1. SrCaNF (R3m): DFT (r2SCAN) highest longitudinal-optic (LO) polar mode frequency 519 cm-1
2. MgVO<sub>2</sub> (R-3m): PBEsol+U highest longitudinal-optic (LO) polar mode frequency 665 cm-1
3. K<sub>2</sub>Se<sub>2</sub> (P-62m): r2SCAN and r2SCAN+rVV10 highest longitudinal-optic (LO) polar mode frequency 177 cm-1
4. BaAu2O4 (I41/a): DFT (r2SCAN) highest longitudinal-optic (LO) polar mode frequency 669 cm-1
5. delta-ZnCl<sub>2</sub>: r2SCAN and r2SCAN+rVV10 highest longitudinal-optic (LO) polar mode frequency 329 cm-1
6. Co(N<sub>2</sub>H<sub>5</sub>)<sub>2</sub>(SO<sub>4</sub>)<sub>2</sub> (P-1): r2SCAN+U+rVV10 and HSE06 highest longitudinal-optic (LO) polar mode frequency 3462 cm-1
7. Sm<sub>2</sub>OSeF<sub>2</sub> (P6<sub>3</sub>/m): DFT (r2SCAN) highest longitudinal-optic (LO) polar mode frequency 521 cm-1
8. alpha-AgSbS2 (C2/c): DFT (r2SCAN) highest longitudinal-optic (LO) polar mode frequency 336 cm-1
9. Ba3P6O6N8 (P-3): DFT (r2SCAN) highest longitudinal-optic (LO) polar mode frequency 1262 cm-1
10. rhombohedral BiAlO<sub>3</sub>: DFT (r2SCAN) highest longitudinal-optic (LO) polar mode frequency 685 cm-1
11. Ba2InO3F (P4/nmm): DFT (r2SCAN) highest longitudinal-optic (LO) polar mode frequency 633 cm-1
12. BaMo<sub>2</sub>O<sub>2</sub>(P<sub>2</sub>O<sub>7</sub>)<sub>2</sub> (P2<sub>1</sub>/c): r2SCAN+U and HSE06 highest longitudinal-optic (LO) polar mode frequency 1268 cm-1
13. La<sub>3</sub>Ga<sub>5</sub>O<sub>12</sub> (Ia-3d): DFT (r2SCAN) highest longitudinal-optic (LO) polar mode frequency 667 cm-1
14. ordered Mg<sub>0.5</sub>Cd<sub>0.5</sub>S (P-4m2): DFT (r2SCAN) highest longitudinal-optic (LO) polar mode frequency 404 cm-1
15. AgPN<sub>2</sub> (I-42d): DFT (r2SCAN) highest longitudinal-optic (LO) polar mode frequency 1131 cm-1
16. LaScMoO6 (P312): DFT (r2SCAN) highest longitudinal-optic (LO) polar mode frequency 737 cm-1
17. ABW-type LiZnAsO<sub>4</sub>·H<sub>2</sub>O: DFT (r2SCAN) highest longitudinal-optic (LO) polar mode frequency 3704 cm-1
18. Ca3BiO3Cl3 (Pnma): DFT (r2SCAN) highest longitudinal-optic (LO) polar mode frequency 620 cm-1
19. K2YF5 (Pnma): DFT (r2SCAN) highest longitudinal-optic (LO) polar mode frequency 465 cm-1
20. Ga<sub>8</sub>O<sub>5</sub>(BO<sub>4</sub>)(BO<sub>3</sub>)<sub>3</sub> (Cm): DFT (r2SCAN) highest longitudinal-optic (LO) polar mode frequency 1393 cm-1
21. MnAsO<sub>4</sub> (P2<sub>1</sub>/c): r2SCAN+U and HSE06 highest longitudinal-optic (LO) polar mode frequency 963 cm-1
22. AuSbS<sub>2</sub> (C2/c): r2SCAN and r2SCAN+rVV10 highest longitudinal-optic (LO) polar mode frequency 347 cm-1
23. BaY<sub>2</sub>F<sub>8</sub> (C2/m): DFT (r2SCAN) highest longitudinal-optic (LO) polar mode frequency 504 cm-1
24. C<sub>5</sub>H<sub>12</sub>CuIN<sub>2</sub>S (P-1): r2SCAN and r2SCAN+rVV10 highest longitudinal-optic (LO) polar mode frequency 3158 cm-1